DFT results

Pb2YSbO6 [C2/m, No. 12] by DD-r²SCANH → computed maximum gap around the Fermi energy 3.948 eV, computed highest occupied to lowest unoccupied eigenvalue gap 3.948 eV
PtTl2Cl5Br [I4mm, No. 107], neutral vacant Pt site (VPt), supercell size: 36 atoms by DD-r²SCANH → computed maximum gap around the Fermi energy 3.459 eV, computed highest occupied to lowest unoccupied eigenvalue gap 3.459 eV
Ag8Te23SI8 [P1, No. 1] by DD-RSH-CAM → computed maximum gap around the Fermi energy 1.863 eV, computed highest occupied to lowest unoccupied eigenvalue gap 1.863 eV
CuInTe2 [I-42d] by HSE → computed maximum gap around the Fermi energy 1.049 eV, computed highest occupied to lowest unoccupied eigenvalue gap 1.049 eV; vs experiment: band gap 0.96 eV